Simulation summary

Within DFT-r2SCAN, SiC in No. 216 (stretched along [211], otherwise unconstrained) is found to have a lowest normal-mode frequency of a small supercell at tensile strain ε = 15% (centre-of-mass translations omitted, negative for an unstable mode) of 7.70 THz.